First-principles data

1. Si at the Σ3 (110) twist grain boundary in bcc Mo, substituting for Mo, 4.75 solute atoms per nm²: PBEsol + Landauer transport (remark: the same calculation in r2SCAN missed its lab check on pure metals' clean boundaries; may not be converged) change in specific resistance relative to the clean grain boundary 0.265 fΩ m², area-specific resistance 1.01 fΩ m², average probability of electron reflection 54.7 %, Landauer conductance per unit area 0.5434 ×10¹⁵ S/m²
2. Zn substitutionals on Ti sites at the (011) TB in C54 TiSi₂, 0.88 at./nm² of solute, a < b < c: LAK + Landauer transport (remark: the same calculation in r2SCAN missed its lab check on pure metals' clean boundaries; may not be converged) change in specific resistance relative to the clean grain boundary 0.377 fΩ m², area-specific resistance 1.19 fΩ m², average probability of electron reflection 42.3 %, Landauer conductance per unit area 0.3551 ×10¹⁵ S/m²
3. fcc Rh Σ11 (113)[1-10] symmetric tilt GB with Zn at the boundary, solute in place of Rh, solute density per area 1.19 nm⁻²: LAK + Landauer transport (remark: the same calculation in r2SCAN missed its lab check on pure metals' clean boundaries; may not be converged) change in specific resistance relative to the clean grain boundary 0.046 fΩ m², area-specific resistance 0.233 fΩ m², average probability of electron reflection 35.6 %, Landauer conductance per unit area 1.532 ×10¹⁵ S/m²
4. RuAl (CsCl structure) Σ3 (111)[1-10] STGB containing Al substituted for Ru, solute coverage of 1.62 nm⁻²: PBEsol + Landauer transport (remark: the same calculation in r2SCAN missed its lab check on pure metals' clean boundaries; may not be converged) change in specific resistance relative to the clean grain boundary 0.38 fΩ m², area-specific resistance 1.88 fΩ m², average probability of electron reflection 72.3 %, Landauer conductance per unit area 0.3853 ×10¹⁵ S/m²
5. fcc Ir Σ11 (113)[1-10] symmetric tilt GB with Ta at the boundary, solute in place of Ir, solute density per area 2.72 nm⁻²: PBEsol + Landauer transport (remark: the same calculation in r2SCAN missed its lab check on pure metals' clean boundaries; may not be converged) change in specific resistance relative to the clean grain boundary 0.147 fΩ m², area-specific resistance 0.425 fΩ m², average probability of electron reflection 46.6 %, Landauer conductance per unit area 1.095 ×10¹⁵ S/m²
6. substitutional Sn on Cu sites at the θ-CuAl₂ (101)[010] symmetric tilt boundary, solute coverage of 1.08 nm⁻²: r2SCAN + Landauer transport (remark: this method missed its lab check on pure metals' clean boundaries; a lower structure of the clean boundary exists; may not be converged) change in specific resistance relative to the clean grain boundary 0.119 fΩ m², area-specific resistance 0.787 fΩ m², average probability of electron reflection 43.5 %, Landauer conductance per unit area 0.5521 ×10¹⁵ S/m²
7. high-Σ asymmetric grain boundary in fcc Cu (Σ75, 52.2°, planes (3 -4 0)/(2 -11 10)) with interstitial S, number 2 of 62 candidate sites, most stable first, ranked by a machine-learned force field, solute areal density 1.04 nm⁻²: r2SCAN + Landauer transport (remark: this method missed its lab check on pure metals' clean boundaries) change in specific resistance relative to the clean grain boundary 0.107 fΩ m², area-specific resistance 0.303 fΩ m², average probability of electron reflection 26.1 %, Landauer conductance per unit area 0.8626 ×10¹⁵ S/m²
8. interstitial C at the asymmetric 52.2° grain boundary (3 -4 0)/(2 -11 10) (Σ75) in bcc W, site ranked 70 of 135 from the most stable by a learned potential, 0.66 solute atoms per nm²: r2SCAN + Landauer transport (remark: this method missed its lab check on pure metals' clean boundaries) change in specific resistance relative to the clean grain boundary 0.070 fΩ m², area-specific resistance 1.70 fΩ m², ⟨R⟩ for electrons impinging from the (3 -4 0) grain 57.9 %, ⟨R⟩ for electrons impinging from the (2 -11 10) grain 58.3 %, Landauer conductance per unit area 0.3420 ×10¹⁵ S/m²
9. Ta at the symmetric (10-11)[1-210] tilt GB in Ru (hcp), solute in place of Ru, solute density per area 1.52 nm⁻²: LAK + Landauer transport (remark: the same calculation in r2SCAN missed its lab check on pure metals' clean boundaries; may not be converged) change in specific resistance relative to the clean grain boundary 0.077 fΩ m², area-specific resistance 0.365 fΩ m², average probability of electron reflection 37.3 %, Landauer conductance per unit area 1.021 ×10¹⁵ S/m²
10. interstitial H at the Σ3 (112)[1-10] symmetric tilt grain boundary in fluorite CoSi2, solute coverage of 2.89 nm⁻²: PBEsol + Landauer transport (remark: the same calculation in r2SCAN missed its lab check on pure metals' clean boundaries; the solute changed the boundary's structure; may not be converged) change in specific resistance relative to the clean grain boundary -0.56 fΩ m², area-specific resistance 1.05 fΩ m², average probability of electron reflection 46.1 %, Landauer conductance per unit area 0.4410 ×10¹⁵ S/m²
11. CsCl-type NiAl Σ75 (3 -4 0)/(2 -11 10) asymmetric grain boundary (52.2°) decorated with C interstitials, number 98 of 108 candidate sites, most stable first, ranked by a machine-learned force field, solute areal density 0.81 nm⁻²: LAK + Landauer transport (remark: the same calculation in r2SCAN missed its lab check on pure metals' clean boundaries; may depend on the cell's size; may not be converged) change in specific resistance relative to the clean grain boundary 0.131 fΩ m², area-specific resistance 0.909 fΩ m², ⟨R⟩ for electrons impinging from the (3 -4 0) grain 48.1 %, ⟨R⟩ for electrons impinging from the (2 -11 10) grain 48.6 %, Landauer conductance per unit area 0.5319 ×10¹⁵ S/m²
12. Sc substituting for Al at the Σ3 (112)[1-10] symmetric tilt grain boundary in L12 Al3Sc, 0.61 solute atoms per nm²: r2SCAN + Landauer transport (remark: this method missed its lab check on pure metals' clean boundaries; may not be converged) change in specific resistance relative to the clean grain boundary 0.010 fΩ m², area-specific resistance 1.79 fΩ m², average probability of electron reflection 50.2 %, Landauer conductance per unit area 0.2802 ×10¹⁵ S/m²
13. substitutional Zn on the Si site at the (112)[1-10] symmetric tilt grain boundary of C11b MoSi₂, solute coverage of 2.44 nm⁻²: PBEsol + Landauer transport (remark: the same calculation in r2SCAN missed its lab check on pure metals' clean boundaries; may not be converged; sensitive to the cell, as the crystal has few channels) change in specific resistance relative to the clean grain boundary 28.3 fΩ m², area-specific resistance 42.0 fΩ m², average probability of electron reflection 85.8 %, Landauer conductance per unit area 0.02044 ×10¹⁵ S/m²